DFT-r2SCAN run on As4CaRu4Sr in P4/mmm finished: crystallographic density Dx = 7.27 g/cm^3, energy above the lowest-energy combination of other phases = 2 meV/atom, cohesive energy per atom = 4.81 eV/atom, total DOS at the Fermi energy = 0.31 per eV per atom
DFT-r2SCAN run on BaMnAsF in P4/nmm finished: crystallographic density Dx = 5.44 g/cm^3, energy above the lowest-energy combination of other phases = -36 meV/atom, cohesive energy per atom = 4.48 eV/atom
r²SCAN+rVV10 run on K2Nb2O5S in P4mm finished: crystallographic density Dx = 3.95 g/cm^3, energy above the lowest-energy combination of other phases = 67 meV/atom, cohesive energy per atom = 5.78 eV/atom
DFT-r2SCAN run on P4RuSi4 in P21 finished: crystallographic density Dx = 3.68 g/cm^3, energy above the lowest-energy combination of other phases = 86 meV/atom, cohesive energy per atom = 4.60 eV/atom